SiC (space group P3m1) (biaxial ε_∥ = -1.5%, (11-20) plane) was studied in DFT-PBEsol, where its lowest ω_opt(Γ) (< 0 if imaginary) equals 161.9 cm^-1.
Within r2SCAN+D3(BJ)-ATM, RbCdInBr6 (space group P312) is found to have a lowest ω_opt(Γ) (< 0 if imaginary) of 34.24 cm^-1, a ⟨ε_∞⟩ of 3.094, a mean long-wavelength refractive index of 1.759 and a birefringence Δn (n_e − n_o) of -0.137.
ordered AlP0.6As0.4 (space group I-4m2) was studied in DFT-PBEsol, where its lowest ω_opt(Γ) (< 0 if imaginary) equals 75.95 cm^-1, its ⟨ε_∞⟩ equals 8.766, its directionally averaged lattice thermal conductivity κ_L at 300 K equals 39.15 W/m·K, its phonon thermal conductivity κ_ph in the plane normal to c at 300 K equals 45.87 W/m·K, its direction-averaged lattice contribution to the thermal conductivity at 300 K with every element isotopically pure equals 39.15 W/m·K and its mean long-wavelength refractive index equals 2.961.
In2PdNi (space group P4/mmm) ([001]–[100] shear strain: +4.5%) was studied in DFT (LDA), where its lowest ω_opt(Γ) (< 0 if imaginary) equals 43.14 cm^-1.
Within PET-MAD-S 1.6 (machine-learned potential), HfThBr8 (space group I-4m2) is found to have a lowest ω_opt(Γ) (< 0 if imaginary) of 21.29 cm^-1.
Within DFT-PBEsol, Hf2RuN3 (space group I4/mmm) is found to have a lowest ω_opt(Γ) (< 0 if imaginary) of 43.76 cm^-1.
Na2MgHfTe4 (space group P2/m) was studied in DFT-r2SCAN, where its lowest ω_opt(Γ) (< 0 if imaginary) equals 42.55 cm^-1.
Zr4SiC2S (space group P-6m2) was studied in PET-OMat-S (machine-learned potential), where its lowest ω_opt(Γ) (< 0 if imaginary) equals 87.61 cm^-1.